Calculated properties

Ba0.5Pb0.5ZrO3/PbHfO3 on Ba0.5Pb0.5ZrO3(001); a dielectric-dependent hybrid with spin–orbit coupling; valence-band edge of Ba0.5Pb0.5ZrO3 above that of PbHfO3: -0.284 eV; theoretical band gap of Ba0.5Pb0.5ZrO3: 4.388 eV; theoretical band gap of PbHfO3: 3.010 eV
Zn2PN3(100) [Cmc21]/TlCl(110) [Pm-3m] stack; r2SCAN+rVV10; separation work: 0.69 J/m2; minimum interfacial distance: 2.46 Å; dipole-induced potential shift at the interface: 0.08 eV
AlPt gate on HfO2; r2SCAN with HSE06 band edges (remark: a learned potential made the glass; doubtful); hole barrier height: 3.748 eV
BaSrTi2O6(110) [I4mm] [perovskite (100)] with a Th(100) [Fm-3m] overlayer; r2SCAN+rVV10 with HSE06 band edges (remark: this method failed a lab check: a barrier's change between two metals on one substrate); electron barrier height: 0.09 eV; hole barrier height: 3.21 eV